First-principles data

MoO2 (space group Pbcn), at 5 GPa; PBE; ρ_calc 6.573 g/cc; average nearest-neighbour interatomic distance 1.994 Å; minimum nearest-neighbour distance for Mo 1.994 Å; vs expt.: MoO2 (distorted rutile, P21/c) at ambient pressure: density 6.47 g/cm³
ordered In0.5Ga0.5S (space group P4/mmm, No. 123); PBEsol; ρ_calc 5.228 g/cc; average nearest-neighbour interatomic distance 2.695 Å; lattice parameter along the a axis 3.828 Å; unit-cell edge length c 5.389 Å; average S-site bond length (6 nearest neighbors) 2.703 Å
TiCoPtAl (space group P4mm, No. 99); PBEsol; ρ_calc 10.09 g/cc; average nearest-neighbour interatomic distance 2.570 Å; lattice parameter along the a axis 3.100 Å; unit-cell edge length c 5.632 Å; average Pt-site bond length (14 nearest neighbors) 2.803 Å
ZrNbRe2 (space group C2/m, No. 12); r2SCAN; ρ_calc 13.77 g/cc; average nearest-neighbour interatomic distance 2.767 Å; lattice parameter along the a axis 5.622 Å; unit-cell edge length b 8.998 Å; unit-cell edge length c 2.828 Å; angle β between the conventional lattice vectors a and c 110.3 deg
SrSi2 (space group P4132), +0.75% biaxial strain in the (001) plane; PBEsol; ρ_calc 3.460 g/cc; average nearest-neighbour interatomic distance 2.663 Å; shortest bond length from Si to its first coordination sphere 2.383 Å; longest Si bond length in the first coordination shell 2.386 Å; (001) out-of-plane strain -0.858 %; vs expt.: unstrained SrSi2 (cubic, P4332): density 3.35 g/cm³
ordered InSb0.2As0.8 (space group I-4m2, No. 119); r2SCAN; ρ_calc 5.550 g/cc; average nearest-neighbour interatomic distance 2.672 Å; lattice parameter along the a axis 4.390 Å; unit-cell edge length c 30.92 Å; average Sb-site bond length (4 nearest neighbors) 2.791 Å
LiBiO3 (space group R-3c, No. 167); PBEsol; ρ_calc 7.337 g/cc; average nearest-neighbour interatomic distance 1.948 Å; lattice parameter along the a axis 5.395 Å; unit-cell edge length c 14.22 Å; average Bi-site bond length (6 nearest neighbors) 2.110 Å
Pb2RuSnO6 (space group P4/mmm); PBEsol; ρ_calc 9.496 g/cc; average nearest-neighbour interatomic distance 2.147 Å; lattice parameter along the a axis 3.961 Å; unit-cell edge length c 8.139 Å; average Ru-site bond length (6 nearest neighbors) 1.985 Å
ordered Mg0.75Zn0.25O (space group I4/mmm, No. 139); PBE; ρ_calc 4.309 g/cc; average nearest-neighbour interatomic distance 2.126 Å; lattice parameter along the a axis 4.271 Å; unit-cell edge length c 17.10 Å
V2SeP (space group P-6m2); PBEsol; ρ_calc 6.321 g/cc; average nearest-neighbour interatomic distance 2.401 Å; lattice parameter along the a axis 3.184 Å; unit-cell edge length c 6.337 Å; average P-site bond length (6 nearest neighbors) 2.374 Å
MgHf2Nb (space group Pmm2, No. 25); PBEsol; ρ_calc 9.787 g/cc; average nearest-neighbour interatomic distance 2.948 Å; lattice parameter along the a axis 2.957 Å; unit-cell edge length b 14.69 Å; unit-cell edge length c 5.555 Å; average Nb-site bond length (12 nearest neighbors) 3.050 Å
L12 ZrAl3; PBE; ρ_calc 4.141 g/cc; average nearest-neighbour interatomic distance 2.901 Å; lattice parameter along the a axis 4.102 Å; average Al-site bond length (12 nearest neighbors) 2.901 Å; vs expt.: a = 4.073 Å (L1_2); ZrAl3 (tetragonal, I4/mmm): density 4.1 g/cm³
K2VNbO6 (space group P4/mmm, No. 123); PBEsol; ρ_calc 4.468 g/cc; average nearest-neighbour interatomic distance 2.075 Å; lattice parameter along the a axis 3.906 Å; unit-cell edge length c 7.747 Å; average V-site bond length (6 nearest neighbors) 1.924 Å
Sn2Hf3Ge5 (space group R3m, No. 160); PBEsol; ρ_calc 6.732 g/cc; average nearest-neighbour interatomic distance 2.622 Å; lattice parameter along the a axis 4.309 Å; unit-cell edge length c 52.28 Å; average Hf-site bond length (4 nearest neighbors) 2.613 Å
LaBiAl2O6 (space group P4/nbm, No. 125); PBEsol; ρ_calc 7.654 g/cc; average nearest-neighbour interatomic distance 2.017 Å; lattice parameter along the a axis 5.327 Å; unit-cell edge length c 7.612 Å
TaSbO5 (space group Pm); PBE; ρ_calc 6.427 g/cc; average nearest-neighbour interatomic distance 1.938 Å; lattice parameter along the a axis 3.895 Å; unit-cell edge length b 3.863 Å; unit-cell edge length c 6.817 Å; angle β between the conventional lattice vectors a and c 105.4 deg
Pd2In3 (space group P-3m1, No. 164); PBE; ρ_calc 8.932 g/cc; average nearest-neighbour interatomic distance 2.786 Å; lattice parameter along the a axis 4.616 Å; unit-cell edge length c 5.615 Å; average Pd-site bond length (11 nearest neighbors) 2.922 Å; vs expt.: a = 4.535, c = 5.512 Å (D5_13)
Sr2ZrTiO6 (space group P4/mmm, No. 123); PBEsol; ρ_calc 5.246 g/cc; average nearest-neighbour interatomic distance 2.134 Å; lattice parameter along the a axis 4.030 Å; unit-cell edge length c 7.998 Å; average Ti-site bond length (6 nearest neighbors) 1.981 Å
GeSnC (space group P3m1, No. 156); PBEsol; ρ_calc 6.264 g/cc; average nearest-neighbour interatomic distance 2.144 Å; lattice parameter along the a axis 3.336 Å; unit-cell edge length c 11.19 Å; average Sn-site bond length (4 nearest neighbors) 2.660 Å
K2LiSb (space group Cmcm, No. 63); PBE; ρ_calc 2.379 g/cc; average nearest-neighbour interatomic distance 3.141 Å; lattice parameter along the a axis 10.60 Å; unit-cell edge length b 8.651 Å; unit-cell edge length c 6.297 Å; average Li-site bond length (2 nearest neighbors) 2.692 Å
Ti2Zr3Al (space group R32, No. 155); PBEsol; ρ_calc 5.640 g/cc; average nearest-neighbour interatomic distance 2.981 Å; lattice parameter along the a axis 5.272 Å; unit-cell edge length c 14.54 Å; average Ti-site bond length (12 nearest neighbors) 3.023 Å
CuF (space group I4/mmm); r2SCAN+D3(BJ); ρ_calc 5.990 g/cc; average nearest-neighbour interatomic distance 2.145 Å; lattice parameter along the a axis 3.006 Å; unit-cell edge length c 10.13 Å; mean distance between the Cu site and its first-shell neighbors 2.145 Å
Pb3Sn2Se5 (space group C2/m); r2SCAN; ρ_calc 7.271 g/cc; average nearest-neighbour interatomic distance 3.025 Å; lattice parameter along the a axis 13.68 Å; unit-cell edge length b 6.117 Å; unit-cell edge length c 9.674 Å; angle β between the conventional lattice vectors a and c 135.0 deg
CoNi2Fe (space group I-4m2); PBEsol; ρ_calc 9.119 g/cc; average nearest-neighbour interatomic distance 2.454 Å; lattice parameter along the a axis 3.511 Å; unit-cell edge length c 6.858 Å; average Fe-site bond length (12 nearest neighbors) 2.464 Å